Simulation summary

Task: estimate the r²SCAN+rVV10 result for a shorted capacitor of tetragonal (P4mm) BaTiO3 (001) between Co-ended CoAl(001) electrodes (17 cation planes thick, ending in TiO2, CsCl-type CoAl strained to fit the film, abrupt single-domain model, at the interface that the polarization points toward) (remark: not checked against measurements).
Answer: areal density of contacts from the film's Ti to the electrode's Al 6.4 per nm², shortest length of contacts from the film's Ti to the electrode's Al 3.10 Å and mean length of contacts from the film's Ti to the electrode's Al 3.10 Å